Compound  Symmetry  Functional  Result
SrPt₂Ga₂  P4/nmm, no. 129  r2SCAN  mean Bader charge (Sr) 1.44 e; mean Bader charge (Pt) -1.22 e; mean Bader charge (Ga) 0.50 e
NaTlBaCl₆  P312, no. 149  r2SCAN+rVV10  mean Bader charge (Na) 0.88 e; mean Bader charge (Tl) 1.43 e; mean Bader charge (Ba) 1.65 e; mean Bader charge (Cl) -0.66 e
ScPdZn₄  F4̄3m, no. 216  r2SCAN  mean Bader charge (Sc) 1.56 e; mean Bader charge (Pd) -0.72 e; mean Bader charge (Zn) -0.21 e
Sc₂ZrSe  Cmcm, no. 63  r2SCAN  mean Bader charge (Sc) 1.11 e; mean Bader charge (Zr) -0.52 e; mean Bader charge (Se) -1.71 e
C₁₈H₁₁F  P2₁, no. 4  r2SCAN+rVV10  mean Bader charge (C) 0.00 e; mean Bader charge (H) 0.07 e; mean Bader charge (F) -0.69 e
Mg₃Ni₆Ga₂  Im3̄m, no. 229  r2SCAN  mean Bader charge (Mg) 1.48 e; mean Bader charge (Ni) -0.66 e; mean Bader charge (Ga) -0.24 e
Hf₂TiIn₃  Cmmm, no. 65  r2SCAN  mean Bader charge (Hf) 0.79 e; mean Bader charge (Ti) 0.85 e; mean Bader charge (In) -0.81 e
Tl₂Cr₂O₇  P1̄, no. 2  r2SCAN  mean Bader charge (Tl) 0.91 e; mean Bader charge (Cr) 2.16 e; mean Bader charge (O) -0.88 e
VNiAs₂  Pnma, no. 62  r2SCAN  mean Bader charge (V) 1.12 e; mean Bader charge (Ni) 0.04 e; mean Bader charge (As) -0.58 e
KCu₂VCl₈  P1̄, no. 2  r2SCAN+rVV10  mean Bader charge (K) 0.88 e; mean Bader charge (Cu) 0.87 e; mean Bader charge (V) 1.89 e; mean Bader charge (Cl) -0.56 e
C₂H₃Cd₂N₃O₅S  C2/c, no. 15  r2SCAN+rVV10  mean Bader charge (Cd) 1.40 e; mean Bader charge (C) 1.06 e; mean Bader charge (O) -1.37 e; mean Bader charge (N) -0.99 e; mean Bader charge (H) 0.28 e; mean Bader charge (S) 4.06 e
ordered Ni₃Ge₀.₅Si₀.₅  P4/mmm, no. 123  r2SCAN  mean Bader charge (Ni) -0.12 e; mean Bader charge (Ge) 0.23 e; mean Bader charge (Si) 0.47 e
YCo₂RhSi₂  Imma, no. 74  r2SCAN  mean Bader charge (Y) 1.75 e; mean Bader charge (Co) -0.60 e; mean Bader charge (Rh) -1.09 e; mean Bader charge (Si) 0.27 e
AgNiP₄O₁₂  C2/c, no. 15  r2SCAN+U  mean Bader charge (Ag) 1.23 e; mean Bader charge (Ni) 1.48 e; mean Bader charge (P) 3.88 e; mean Bader charge (O) -1.52 e
NpOCl₄  I4/m, no. 87  r2SCAN+rVV10  mean Bader charge (Np) 2.57 e; mean Bader charge (O) -0.95 e; mean Bader charge (Cl) -0.40 e
CeTcMnSi₂  I4̄m2, no. 119  r2SCAN  mean Bader charge (Ce) 1.49 e; mean Bader charge (Tc) -0.59 e; mean Bader charge (Mn) 0.37 e; mean Bader charge (Si) -0.63 e